{"formula": "the reaction Ru(EtCp)2* → Ru(cyclo[C(CHCH3)CHCHCHCH])(EtCp)* + H* on Ru(0001) precovered with 7.5 NH per nm²", "case": "1.59 nm² cell", "xc": "harmonic transition-state theory on optB88-vdW//rev-vdW-DF2", "remark": "the same calculation in rev-vdW-DF2 missed its lab check on clean surfaces' barriers; any barrier to entering the layer is left out; may be too fast, as any rise to the separated fragments isn't counted", "log10 of the reaction probability per collision from the gas (300 °C, if the layer doesn't block it)": -4.8}
{"formula": "Si4O5N2/Si(001)", "case": "N vacancy (charge +1; 3.7 Å into the amorphous Si4O5N2 from the interface; nearest its centre are O at 0.2 Å, Si at 1.7 Å and Si at 1.7 Å) in a stack", "xc": "PBEsol on HSE06 geometries", "remark": "atoms' shifts narrowly missed their lab check; one small model of the interface; atoms move off their sites", "initial-state Si 2p binding-energy shift caused by the defect (one atom 4.0 Å from the defect's centre, the lower in value of 2 sorts there) [eV]": 0.58, "initial-state Si 2p binding-energy shift caused by the defect (one atom 4.0 Å from the defect's centre, the higher in value of 2 sorts there) [eV]": 0.66, "initial-state Si 2p binding-energy shift caused by the defect (one atom 4.1 Å from the defect's centre) [eV]": 0.68}
{"formula": "non-crystalline TiO2 with 4.1 surface OH groups per square nanometer", "case": "reaction O-H* + Hf(MeCp)2Me2 → O-Hf(MeCp)Me2* + MeCpH (Hf(MeCp)2Me2 = dimethylbis(methylcyclopentadienyl)hafnium), 1.46 nm² surface unit cell, gas-phase pressure of 10 Pa", "xc": "transition-state theory on rev-vdW-DF2//r²SCAN+rVV10", "remark": "this method missed its lab check on sticking probabilities; an upper limit; one patch of a glass that a learned potential made; with estimated vibrations", "log10 of the net rate per site in s⁻¹, ignoring competing reactions (150 °C)": -2.8, "log10 of the net rate per site in s⁻¹, ignoring competing reactions (250 °C)": -2.8, "log10 of the net rate per site in s⁻¹, ignoring competing reactions (350 °C)": -2.7, "log10 of the net rate per site in s⁻¹, ignoring competing reactions (450 °C)": -2.7}
{"formula": "c-In2O3", "case": "substitutional Pd impurity at the In site (Pd_In), lowest formation energy configuration for each q", "xc": "DD-r²SCAN", "remark": "not checked against measurements", "transition level above valence band (+1/0) [eV]": 2.65, "pressure coefficient of the transition level's height above the valence band (+1/0) [meV/GPa]": 19, "pressure coefficient of the transition level's depth below the conduction band (+1/0) [meV/GPa]": 17}
{"formula": "substrate-free ZrO2 film with a thickness of 5 cation layers, cut parallel to the (111) plane of the polar Pca21 crystal", "case": "polar axis along c, under +3% biaxial strain, 1 OH⁻ adsorbed on the positive surface and 1 H⁺ on the negative surface per 49 Å² cell", "xc": "r²SCAN on r²SCAN+rVV10 geometries", "remark": "not checked against measurements", "surface energy (mean of both faces, relative to the equally strained crystal and free H2O at 0 K) [J/m²]": 1.1, "energy relative to the bulk monoclinic (P21/c) phase without strain and free H2O at 0 K [meV per cation]": 430.8, "energy of the equally strained crystal that it was cut from relative to the bulk monoclinic (P21/c) phase without strain [meV per cation]": 98.3, "energy change from the bare film (per pair of charges put on the faces, taking up H2O, negative if favorable) [eV]": -1.691}
{"formula": "GaN", "case": "substitutional Ru impurity at the Ga site (Ru_Ga), spin magnetic moments of 0 and 1 μB in charge states +1 and 0, respectively", "xc": "DD-r²SCAN", "mass-weighted displacement ΔQ between the charge states (+1/0) [amu^½ Å]": 1.49, "largest displacement of an atom between the charge states (+1/0) [Å]": 0.14}
{"formula": "wurtzite AlN alloyed with Cr at 16.7% of the cation sites", "case": "0 GPa, one Al40Cr8N48 quasirandom supercell, lowest of the unconstrained ferroelectric switching paths found, 48 formula units", "xc": "HSE06 on r²SCAN+rVV10 geometries", "remark": "an electronic state is unsure", "calculated band gap (at the transition state) [eV]": 1.5}
{"formula": "In-Ga-Zn oxide (amorphous, 2:3:1 metal atomic ratio)", "case": "O atom (bonded to 1 In, 1 Ga and 1 Zn; 2.93 Å from the defect) at interstitial H (charge +1; as a hydroxyl; nearest metals Ga at 2.4 Å, In at 2.6 Å, In at 2.9 Å, Zn at 3.0 Å and Ga at 3.1 Å)", "xc": "r²SCAN", "remark": "not checked against measurements; a learned potential made the glass; includes a lasting rearrangement of the glass; without the cell's charged background, about 0.2 eV higher per unit of positive charge; with the core hole its sign may differ", "initial-state O 1s binding-energy shift (relative to its element's mean in the defect-free film) [eV]": 0.20, "initial-state O 1s binding-energy shift (relative to the same atom without the defect) [eV]": 0.06}